Q: What does GGA-PBEsol give for monoclinic MoReTaP3 (space group Cm)?
A: The lowest zone-center optical phonon frequency (negative if imaginary) is 123.8 cm^-1, the electron-phonon coupling constant λ is 0.315 and the electron mean free path at room temperature is 7.702 nm.

Task: estimate the HSE result for tetragonal AlAuRh2 (space group P4/mmm).
Answer: lowest zone-center optical phonon frequency (negative if imaginary) 81.81 cm^-1

Q: What does HISS give for Pt2CoAl3 (space group P4/mmm)?
A: The lowest zone-center optical phonon frequency (negative if imaginary) is 53.56 cm^-1.

Q: What does PET-OMat-S (machine-learned potential) give for tetragonal WNb3Ta4 (space group P4/mmm)?
A: The lowest zone-center optical phonon frequency (negative if imaginary) is 34.94 cm^-1.

Q: What does r²SCAN give for orthorhombic ordered Sn0.125Si0.875 (space group Pmm2)?
A: The lowest zone-center optical phonon frequency (negative if imaginary) is 87.72 cm^-1, the direction-averaged lattice contribution to the thermal conductivity at room temperature is 45.22 W m-1 K-1 and the isotropic average of the lattice thermal conductivity tensor at room temperature in the absence of isotopic disorder is 49.10 W m-1 K-1.

Q: What does GGA-PBEsol give for orthorhombic InZnNO (space group Pmc2_1)?
A: The lowest zone-center optical phonon frequency (negative if imaginary) is 69.96 cm^-1, the direction-averaged lattice contribution to the thermal conductivity at room temperature is 18.45 W m-1 K-1 and the isotropic average of the lattice thermal conductivity tensor at room temperature in the absence of isotopic disorder is 18.80 W m-1 K-1.

Task: estimate the GGA-PBEsol result for cubic NbTa3Li4O12 (space group Im-3m).
Answer: lowest zone-center optical phonon frequency (negative if imaginary) -224.5 cm^-1, relative permittivity ε_r (electronic contribution, averaged over directions) 5.449, long-wavelength index of refraction (isotropic average) 2.334 and extraordinary minus ordinary refractive index 0.000

Task: estimate the r²SCAN result for tetragonal AlBN2 (space group P-4m2) ((110) plane strained biaxially by -0.75%).
Answer: lowest zone-center optical phonon frequency (negative if imaginary) 444.0 cm^-1, direction-averaged lattice contribution to the thermal conductivity at room temperature 108.5 W m-1 K-1, lattice thermal conductivity perpendicular to the c axis at room temperature 115.3 W m-1 K-1, phonon thermal conductivity along the c-axis at room temperature 94.79 W m-1 K-1 and isotropic average of the lattice thermal conductivity tensor at room temperature in the absence of isotopic disorder 111.4 W m-1 K-1

Task: estimate the MACE-MPA-0 (machine-learned potential) result for rhombohedral ZnAgMgSr (space group R3m).
Answer: lowest zone-center optical phonon frequency (negative if imaginary) 76.99 cm^-1

Q: What does SevenNet-l3i5 (machine-learned potential) give for CrTe2 (space group Pa-3)?
A: The lowest zone-center optical phonon frequency (negative if imaginary) is 69.67 cm^-1.

Task: estimate the rVV10 result for rhombohedral SnSiC3 (space group R-3m) (with the lattice vectors of GeSiC3).
Answer: lowest zone-center optical phonon frequency (negative if imaginary) 63.68 cm^-1

Task: estimate the GGA-PBEsol result for monoclinic V4C3 (space group C2/m).
Answer: lowest zone-center optical phonon frequency (negative if imaginary) 231.1 cm^-1, electron-phonon coupling constant λ 0.339 and electron mean free path at room temperature 5.581 nm

Task: estimate the r²SCAN result for CdAg2VS4 (space group I-4).
Answer: lowest zone-center optical phonon frequency (negative if imaginary) 35.18 cm^-1

Task: estimate the GGA-PBEsol result for A15-type V3Ge.
Answer: lowest zone-center optical phonon frequency (negative if imaginary) 129.6 cm^-1

Q: What does r²SCAN give for MgZnSn2As4 (space group I-4) (+2% biaxial strain in the (100) plane, other dimensions held)?
A: The lowest zone-center optical phonon frequency (negative if imaginary) is 68.75 cm^-1.

Q: What does PET-MAD-S 1.6 (machine-learned potential) give for rhombohedral InAsO3 (space group R3m)?
A: The lowest zone-center optical phonon frequency (negative if imaginary) is 136.2 cm^-1.